gas-phase dissociative electron attachment e⁻ + InEt2 → InEt⁻ + C2H5 by ωB97M-V//ωB97X-D3(BJ) (remark: not checked against measurements) => 0 K thermochemical threshold energy 0.76 eV
gas-phase DEA reaction SiHFBr + e⁻ → SiHBr + F⁻ by ωB97M-V//ωB97X-D3(BJ) (remark: not checked against measurements) => 0 K thermochemical threshold energy 1.61 eV
Ni⁺ + Cl⁻ ion-pair channel in gas-phase electron–NiCl collisions by r2SCAN-D4//ωB97X-D3(BJ) (remark: not checked against measurements; the double hybrid and the other functionals disagree) => 0 K thermochemical threshold energy 8.51 eV
dissociative electron attachment to gas-phase BBr2(SH) yielding BBr(SH)⁻ + Br by ωB97M-V//ωB97X-D3(BJ) (remark: not checked against measurements) => 0 K thermochemical threshold energy 2.90 eV
gas-phase dissociative electron attachment e⁻ + SiCl3(OMe) → SiCl2(OMe) + Cl⁻ by r2SCAN-D4//ωB97X-D3(BJ) (remark: not checked against measurements) => 0 K thermochemical threshold energy 1.11 eV
gas-phase ion-pair formation e⁻ + SeH(OEt) → Se(OEt)⁺ + H⁻ + e⁻ by r2SCAN-D4//ωB97X-D3(BJ) (remark: not checked against measurements) => 0 K thermochemical threshold energy 10.65 eV
gas-phase ion-pair formation e⁻ + CF3CH=CF2 → CF2=CH⁻ + CF3⁺ + e⁻, parent molecule: 1,1,3,3,3-pentafluoropropene by CCSD(T)//ωB97X-D3(BJ) (remark: not checked against measurements) => 0 K thermochemical threshold energy 11.88 eV
the gas-phase dissociative electron attachment e⁻ + ZrCl4(NH3) → ZrCl3(NH3)⁻ + Cl by PBE0-D3(BJ)//ωB97X-D3(BJ) (remark: not checked against measurements) => 0 K thermochemical threshold energy 3.93 eV